Simulation summary

Compound & Space group & System & Method & Remark & Charge-state -1 relaxation volume, Fermi level pinned to the valence band edge [Å3] & Relaxation volume in charge state -1 with the Fermi level at the conduction band minimum [Å3] & Strain derivative of the defect formation energy, dE_f/dε, for biaxial tension in the (001) plane, q = -1, EF at the VBM [meV/%] & min. dE_f/dε over orientations (uniaxial stress ∥ [100], tetragonal cell, tensile ε > 0, q = -1, EF = E_VBM) [meV/%] & Maximum strain derivative of the defect formation energy over orientations, uniaxial tension along [100] of the tetragonal cell, charge state -1, Fermi level at the VBM [meV/%] \\
\hline
CuAu-I ordered InGaAs2 & P-4m2 & vacancy of In next to interstitial H, an ordered alloy, in its lowest form at each charge & DD-r2SCAN & not checked against measurements & -18.2 & -34.2 & 185 & 60 & 122 \\